{"compound": "amorphous oxide with a metal composition of In:Ga:Zn = 3:2:1", "system": "O atom (bonded to 2 In and 1 Ga; 3.99 Å from the defect) at interstitial H (charge -1; as a hydroxyl; nearest metals Zn at 2.2 Å, Zn at 2.4 Å, Zn at 2.5 Å, In at 3.0 Å and In at 3.1 Å)", "method": "r²SCAN", "remark": "not checked against measurements; a learned potential made the glass; the structure isn't a minimum in HSE06; it may ionize in a larger cell; metals trap two of the electrons, and in HSE06 such forms are almost never as stable as charge +1; without the cell's charged background, about 0.2 eV higher per unit of positive charge; with the core hole its sign may differ", "initial-state O 1s binding-energy shift (relative to its element's mean in the defect-free film) [eV]": -0.37, "initial-state O 1s binding-energy shift (relative to the same atom without the defect) [eV]": 0.26}